amorphous In-Ga-O with In:Ga = 1:2, In atom (bonded to 5 O; 3.91 Å from the defect) at an O vacancy (charge +2; the missing O was bonded to 1 In and 2 Ga; nearest metals Ga at 1.8 Å, In at 2.1 Å, Ga at 2.6 Å, Ga at 3.2 Å and In at 3.3 Å)
functional: r2SCAN meta-GGA
remark: not checked against measurements; a learned potential made the glass; includes a lasting rearrangement of the glass; without the cell's charged background, about 0.2 eV higher per unit of positive charge; with the core hole its sign may differ
In 1s BE shift (initial state only) vs. mean In BE of the defect-free film: 0.06 eV
ΔE<sub>B</sub>(In 1s, initial state) with respect to the same site in the defect-free cell: 0.19 eV